Calculated properties

- Zn2AgTlS4 [I-42m, no. 121]: a fit to the RPA's screening (on r2SCAN's bands) inverse screening length 1.23 Å⁻¹